At the PBEsol on r2SCAN geometries level, $\mathrm{Nb_{i}}$ migration in VN (vanadium nitride) in P$\bar{6}$m2 (remark: not checked against measurements) shows an E$_{m}$ in the (001) plane of 3.11 eV, an upper bound on the migration barrier for three-dimensional diffusion of 3.28 eV, a dissolution energy of Nb at the rate-limiting saddle point (reference: bulk niobium) of 13.06 eV, an energy of the true interstitial relative to the lowest-energy configuration, in which it occupies a host site of 2.47 eV and a migration barrier for purely interstitial diffusion, without occupying a host lattice site of 2.37 eV.

According to HSE06-D3(BJ)//r2SCAN+rVV10, the etch step (*Ge)2GeBr2 + Br(g) → (*Ge)GeBr3 + *Ge• (Br• breaking the Ge-Ge back bond; once the site has reacted with 1 HBr) on Ge(100)-(2×1) slab fully H-capped at the dimers, one H per dimer atom (1.28 nm^2 surface supercell) (remark: this method missed its lab check on barriers; a barrierless path may exist; its electronic state is in doubt; semilocal DFT tends to lower or remove radicals' barriers; the path was followed in a higher electronic state; the saddle covers only part of the step) has an activation barrier relative to the adsorbed state of 0.03 eV, an E$_{b}$,rev of 0.37 eV and an overall energy barrier (largest energy rise from any state to any later state) of 0.03 eV.

At the HSE06 on r2SCAN geometries level, an In atom (bonded to 5 O; 2.20 Å from the defect) at an O vacancy (charge +2; the missing O was bonded to 1 In and 2 Zn; nearest metals Zn at 2.2 Å, In at 2.2 Å, Zn at 2.2 Å, Zn at 2.5 Å and Zn at 2.8 Å) in a-In-Zn-O (cation ratio In:Zn = 1:3) (remark: such values missed their lab check, which had only other elements; a learned potential made the glass) shows a ¹¹⁵In NQCC (C_Q) of -234 MHz.

At the r2SCAN with HSE06 band edges level, Ru at an interstitial site in magnesium aluminate spinel in Fd$\bar{3}$m (under the most favourable growth conditions for the dopant, Δμ_Ru = 0 eV relative to the elemental phase) (remark: a lower state may be missing; the guest may have taken a host atom's site; an unsure finite-size correction; not checked against measurements) shows an E$_{form}$ at the VBM (q = +4) of -4.18 eV.

At the HSE06 hybrid DFT level, Nb on Hf's site next to Sc on Hf's site in monoclinic HfO2 in P21/c (charge -1, spin 1/2, about C1 symmetry, nucleus: Sc with 7 O at 2.06 to 2.31 Å, part of the defect, 3.85 Å from the atom with the most spin) shows a Voronoi spin population of the atom of 0.004 electrons and an integrated d spin density inside the atomic PAW sphere of 0.004 electrons.

According to r2SCAN+rVV10, SiH3(NiPr2) adsorbed on bare Cu2O(111) (coverage 0.81 per nm², intact) (remark: at best metastable, as a reacted form is lower in r2SCAN+rVV10) has a deformation energy of the substrate of 0.24 eV, an adsorbate contribution to the deformation energy of 0.23 eV, an interaction energy between the deformed adsorbate and the deformed surface of -1.86 eV and a nonlocal dispersion contribution to the adsorption energy of -0.51 eV.

At the DD-PBE0 on r2SCAN geometries level, an added Mo atom in a-TeO$_{2}$ (averaged over the lowest-energy site in each cell) (remark: not checked against measurements; a learned potential made the glass) shows a (5+/6+) transition level above the valence band of 1.65 eV and a (3+/5+) transition level above the valence band of 2.11 eV.

At the transition-state theory with Eckart tunneling on ωB97M-V//ωB97X-D3(BJ) level, the gas-phase protonolysis Hf(N(CH$_{3}$)$_{2}$)4 + N$_{2}$H$_{4}$ → Hf(N(CH$_{3}$)$_{2}$)3(NH$_{2}$NH) + HN(CH$_{3}$)$_{2}$ (remark: this method missed its lab check on rates; overstated, as the saddle lies below the reactants) shows a log10 k at 100 °C (high-pressure limit, k in cm³ molecule⁻¹ s⁻¹) of -13.2, a log10 k at 200 °C (high-pressure limit, k in cm³ molecule⁻¹ s⁻¹) of -13.6, a log10 k at 300 °C (high-pressure limit, k in cm³ molecule⁻¹ s⁻¹) of -13.9 and a log10 k at 400 °C (high-pressure limit, k in cm³ molecule⁻¹ s⁻¹) of -14.0.